DFT results

Ca3La4 [I4/mmm], (101)-oriented surface, 11.1 Å film by DFT-r2SCAN → surface energy σ 0.70 J m-2
Al5PAsSb3 [Imm2], (010)-oriented surface, 8.4 Å film by SG4 (remark: doubtful: it includes the strain energy of another functional's geometry) → surface energy σ 0.65 J m-2
Co2PtNi4 [Imm2], (100)-oriented surface, 5.1 Å film by MACE-MPA-0 (machine-learned potential) → surface energy σ 2.32 J m-2
ZrNiBi [F-43m], (110)-oriented surface, 11.0 Å film by PET-OMat-S (machine-learned potential) → surface energy σ 0.83 J m-2
Sr2Zn6Ga3 [P-62m], (10-10) surface, 6.7 Å film by r2SCAN+D3(BJ)-ATM (remark: doubtful: it includes the strain energy of another functional's geometry) → surface energy σ 0.93 J m-2
NbW2Mo4 [Fmmm], (110) surface, 5.1 Å film by PET-MAD-S 1.6 (machine-learned potential) → surface energy σ 3.19 J m-2
CrRh5 [P-62m], (10-10) surface, 12.0 Å film by r2SCAN+rVV10 → surface energy σ 3.27 J m-2
Nb4Mo [I4/m], (110) surface, 10.3 Å film by DFT-HSE06 (remark: doubtful: it includes the strain energy of another functional's geometry) → surface energy σ 2.54 J m-2
Au2Zn3 [Fdd2], (100)-oriented surface, 9.2 Å film by DFT-r2SCAN → surface energy σ 0.77 J m-2
TiCoAl4 [Amm2], (010)-oriented surface, 5.9 Å film by DFT-HSE06 (remark: doubtful: it includes the strain energy of another functional's geometry) → surface energy σ 1.74 J m-2
Cd5ZnSe6 [P31m], (10-10)-oriented surface, 12.8 Å film by DFT (LDA) (remark: doubtful: it includes the strain energy of another functional's geometry) → surface energy σ 0.46 J m-2
BaRuP [P4/nmm], (101)-oriented surface, 14.9 Å film by DFT-PBEsol → surface energy σ 0.99 J m-2